Calculated properties

TaW4 (R-3m), +1% biaxial strain in the (11-20) plane; r2SCAN meta-GGA; ε⊥ (normal to the (11-20) plane): -0.915 %